## Al2Te2IBr in Cm
DFT (r2SCAN) results
Fröhlich polaron binding energy E_p (hole): 34 meV
electron polaron binding energy (Fröhlich model): 27 meV

## ordered PbZr0.25Ti0.75O3 in I4mm
DFT (r2SCAN) results
remark: signs depend on the cell's orientation
d15 coefficient: -105 pC/N
d31 coefficient: 23.8 pC/N
d33 coefficient: -121 pC/N

## Bi4GeTe6S in P-3m1
r²SCAN and r²SCAN+rVV10 results
total (electronic + ionic) dielectric constant: 165

## AlMg3CaNa3F14 in R-3m, T/K = 300
DFT (r2SCAN) results
intragranular κ_lat along the a axis (grain size 100 nm): 1.9 W/m-K
intragranular κ_lat along the b axis (grain size 100 nm): 1.9 W/m-K
κ_L along c in a single 100 nm grain: 2.0 W/m-K